Q: What does RPBE//rev-vdW-DF2 give for the reaction Ru(acac)2(CO)2* + O* → Ru(CH3C(O)CHC(CH2)O)(acac)(CO)2* + OH* on Ru(0001) precovered with 5.0 O per nm² (1.59 nm² cell, acac: acetylacetonate) (remark: the clean surface's cell may differ in width)?
A: The transition-state energy relative to that on the clean surface, both referenced to the gas phase is 0.92 eV.

Task: estimate the rev-vdW-DF2 result for the dissociation of Mo(acac)3* into Mo(acac)2* and acac* on Mo(110) with 24.0 preadsorbed B atoms per nm² (1.75 nm² cell, acac: acetylacetonate) (remark: this method missed its lab check on clean surfaces' barriers; the search may have missed a lower arrangement of the layer; DFT didn't follow the whole path; it binds differently on the clean surface).
Answer: transition-state energy relative to that on the clean surface, both referenced to the gas phase 4.33 eV

Q: What does r²SCAN+rVV10//rev-vdW-DF2 give for the surface reaction NH3(ads) → NH2(ads) + H(ads) on Cp-covered Ir(211) (1.6 Cp nm⁻²) (1.82 nm² cell) (remark: the same calculation in rev-vdW-DF2 missed its lab check on clean surfaces' barriers; the clean surface's cell may differ in width)?
A: The transition-state energy relative to that on the clean surface, both referenced to the gas phase is 0.44 eV.

Q: What does optB88-vdW//rev-vdW-DF2 give for the reaction SiH2I2* → SiHI2* + H* on Si-terminated tetragonal MoSi2(112) precovered with 9.7 CO per nm² (1.24 nm² cell) (remark: the same calculation in rev-vdW-DF2 missed its lab check on clean surfaces' barriers; the layer has a lower arrangement that the search missed; the surface itself rearranges; counts from the reactant's rearranged layer; the top may be too high, as its layer is in a higher form than the reactant's; may include a further rebuilding of the surface; the clean surface was searched harder than the layer; it binds differently on the clean surface)?
A: The transition-state energy relative to that on the clean surface, both referenced to the gas phase is 3.42 eV.

Q: What does r²SCAN+rVV10//rev-vdW-DF2 give for RhCl(CO)2* + B* → Rh(CO)2* + BCl* on Rh(211) predosed to 10.3 B per nm² (1.07 nm² cell) (remark: the same calculation in rev-vdW-DF2 missed its lab check on clean surfaces' barriers; the surface itself rearranges; the clean surface was searched harder than the layer; the slab's lower magnetic state isn't used)?
A: The transition-state energy relative to that on the clean surface, both referenced to the gas phase is 1.08 eV.

Task: estimate the r²SCAN+rVV10//rev-vdW-DF2 result for the reaction SiH3N(CH3)2* → N(CH3)2* + SiH3* on Si-terminated C54-TiSi2(111) precovered with 8.8 Br per nm² (1.36 nm² cell) (remark: the same calculation in rev-vdW-DF2 missed its lab check on clean surfaces' barriers; the layer has a lower arrangement that the search missed; the surface itself rearranges; the layer rearranges into a higher form than its reference, and a lower one may exist; the search may have missed a lower arrangement of the layer; may include a further rebuilding of the surface; the layer is metastable; only an estimate, as no saddle converged; it binds differently on the clean surface; the clean surface's value is doubtful).
Answer: transition-state energy relative to that on the clean surface, both referenced to the gas phase 2.36 eV

Task: estimate the r²SCAN+rVV10//rev-vdW-DF2 result for the transfer of one iodine atom from AlI3* to the surface, leaving AlI2*, on Al/Ir-terminated IrAl(110) with Ir preadsorbed at an areal density of 15.6 nm⁻² (1.02 nm² cell) (remark: the same calculation in rev-vdW-DF2 missed its lab check on clean surfaces' barriers; the clean surface's value is doubtful).
Answer: transition-state energy relative to that on the clean surface, both referenced to the gas phase -0.25 eV

Task: estimate the rev-vdW-DF2 result for the reaction Ni(EtCp)2* → Ni(EtCp)* + (EtCp)* on Ni/Si-terminated NiSi(111) precovered with 2.6 Si per nm² (1.54 nm² cell) (remark: this method missed its lab check on clean surfaces' barriers; DFT didn't follow the whole path; the clean surface's value is doubtful).
Answer: transition-state energy relative to that on the clean surface, both referenced to the gas phase 0.90 eV

Q: What does r²SCAN+rVV10//rev-vdW-DF2 give for the reaction HCl* → Cl* + H* on Si-terminated PtSi(011) (axes b < a < c) precovered with 7.6 Pt per nm² (1.58 nm² cell) (remark: the same calculation in rev-vdW-DF2 missed its lab check on clean surfaces' barriers; the layer has a lower arrangement that the search missed; the saddle has no imaginary mode on a rigid slab; it binds differently on the clean surface)?
A: The transition-state energy relative to that on the clean surface, both referenced to the gas phase is -0.17 eV.

Q: What does rev-vdW-DF2 give for the reaction CH2CHCH2* → CH2CHCH* + H* on Co/Si-terminated CoSi(100) precovered with 13.7 Si per nm² (1.17 nm² cell) (remark: this method missed its lab check on clean surfaces' barriers; the surface itself rearranges; the layer rearranges into a higher form than its reference, and a lower one may exist)?
A: The transition-state energy relative to that on the clean surface, both referenced to the gas phase is 0.40 eV.

Q: What does r²SCAN+rVV10//rev-vdW-DF2 give for the reaction AlH3(N(CH3)3)* → AlH2(N(CH3)3)* + H* on Al-terminated θ-CuAl2(001) precovered with 1.1 hfac per nm² (1.83 nm² cell, hfac: hexafluoroacetylacetonate) (remark: the same calculation in rev-vdW-DF2 missed its lab check on clean surfaces' barriers; the clean surface's cell may differ in width)?
A: The transition-state energy relative to that on the clean surface, both referenced to the gas phase is -0.53 eV.

Task: estimate the optB88-vdW//rev-vdW-DF2 result for the reaction Co(iPr-dad)2* → Co(CH3CH(CH3)NCHCNCH(CH3)CH3)(iPr-dad)* + H* on Si-terminated CoSi2(111) precovered with 6.1 Co per nm² (1.49 nm² cell, iPr-dad: 1,4-diisopropyl-1,4-diazabutadiene) (remark: the same calculation in rev-vdW-DF2 missed its lab check on clean surfaces' barriers; it binds differently on the clean surface).
Answer: transition-state energy relative to that on the clean surface, both referenced to the gas phase -2.53 eV

Q: What does RPBE//rev-vdW-DF2 give for the reaction Si2H6* → 2 SiH3* on Ni-terminated δ-Ni2Si(100) (axes b < a < c) precovered with 2.9 PF3 per nm² (1.05 nm² cell) (remark: the barrier may be too high, as the path starts above the reactants' lowest state; the saddle has no imaginary mode on a rigid slab; the layer rearranges into a higher form than its reference, and a lower one may exist; the barrier may be too low, as DFT didn't follow the whole path; the clean surface was searched harder than the layer; an earlier saddle may be higher)?
A: The transition-state energy relative to that on the clean surface, both referenced to the gas phase is 0.76 eV.

Q: What does RPBE//rev-vdW-DF2 give for SiH3N(CH3)2* → N(CH3)2* + SiH3* on Cl-precovered, Si-terminated Mo3Si(110) (8.9 Cl/nm²) (1.35 nm² cell) (remark: the surface itself rearranges; the layer rearranges into a higher form than its reference, and a lower one may exist; it binds differently on the clean surface)?
A: The transition-state energy relative to that on the clean surface, both referenced to the gas phase is 4.04 eV.

Q: What does optB88-vdW//rev-vdW-DF2 give for the surface reaction SiH2I2* → SiH2I* + I* over IrSi(011), Si-terminated, axes b < a < c, with a preadsorbed Cl density of 8.9 per nm² (1.57 nm² cell) (remark: the same calculation in rev-vdW-DF2 missed its lab check on clean surfaces' barriers; DFT didn't follow the whole path; it binds differently on the clean surface; the clean surface's value is doubtful)?
A: The transition-state energy relative to that on the clean surface, both referenced to the gas phase is 0.97 eV.

Task: estimate the rev-vdW-DF2 result for the cleavage of adsorbed AlCl3 to adsorbed AlCl2 plus adsorbed Cl on Al/Ni-terminated NiAl(110) precovered to 2.4 dmap per nm² (1.64 nm² cell, dmap: 1-dimethylamino-2-propoxide) (remark: this method missed its lab check on clean surfaces' barriers; the layer has a lower arrangement that the search missed; the saddle has no imaginary mode on a rigid slab; the layer rearranges into a higher form than its reference, and a lower one may exist; the clean surface's cell may differ in width).
Answer: transition-state energy relative to that on the clean surface, both referenced to the gas phase -0.69 eV